{"formula": "ZnAlAsSe", "sg": "R3m", "xc": "a fit to the RPA's screening (on r2SCAN's bands)", "inverse range of the screening [Å⁻¹]": 1.20}
{"formula": "Zn4S3", "sg": "P-43m", "xc": "a fit to the RPA's screening (on r2SCAN's bands)", "inverse range of the screening [Å⁻¹]": 1.25}
{"formula": "MgI2", "sg": "P42/nmc", "xc": "a fit to the RPA's screening (on r2SCAN's bands)", "inverse range of the screening [Å⁻¹]": 1.13}
{"formula": "CdZnSeS", "sg": "P3m1", "xc": "a fit to the RPA's screening (on r2SCAN's bands)", "inverse range of the screening [Å⁻¹]": 1.23}
{"formula": "CaYOF3", "sg": "P4/nmm", "xc": "a fit to the RPA's screening (on r2SCAN's bands)", "inverse range of the screening [Å⁻¹]": 1.45}
{"formula": "Na2HfBr6", "sg": "R-3", "xc": "a fit to the RPA's screening (on r2SCAN's bands)", "inverse range of the screening [Å⁻¹]": 1.18}
{"formula": "CsLiCdS2", "sg": "I-4m2", "xc": "a fit to the RPA's screening (on r2SCAN's bands)", "inverse range of the screening [Å⁻¹]": 1.22}
{"formula": "LiSnBr3", "sg": "R3c", "xc": "a fit to the RPA's screening (on r2SCAN's bands)", "inverse range of the screening [Å⁻¹]": 1.15}